At the r2SCAN+rVV10 level, Bi3InSe6 (No. 36) shows a field gradient Vzz (In) of -7.06 ×10²¹ V/m², a field gradient's asymmetry (In) of 0.11, a quadrupole coupling size (In) of 132 MHz and a highest NQR line (In) of 21.9 MHz. According to r2SCAN+rVV10, CuInCr4Te8 (F-43m) has a field gradient Vzz (Cu) of 0.00 ×10²¹ V/m², a field gradient Vzz (In) of 0.00 ×10²¹ V/m², a field gradient Vzz (Cr) of -1.26 ×10²¹ V/m², a field gradient's asymmetry (Cr) of 0.00, a quadrupole coupling size (Cr) of 4.57 MHz and a highest NQR line (Cr) of 2.28 MHz. At the r2SCAN+U level, Na2MnCr2O6 (No. 12) shows a field gradient Vzz (Na) of -1.24 ×10²¹ V/m², a field gradient's asymmetry (Na) of 0.03, a quadrupole coupling size (Na) of 3.11 MHz, a highest NQR line (Na) of 1.56 MHz, a field gradient Vzz (Mn) of -1.63 ×10²¹ V/m² and a field gradient's asymmetry (Mn) of 0.83. According to r2SCAN+U, Na2Cu2B12O21 (No. 15) has a field gradient Vzz (Na) of 0.99 ×10²¹ V/m², a field gradient's asymmetry (Na) of 0.73, a quadrupole coupling size (Na) of 2.49 MHz, a highest NQR line (Na) of 1.35 MHz, a field gradient Vzz (Cu) of -16.5 ×10²¹ V/m² and a field gradient's asymmetry (Cu) of 0.06.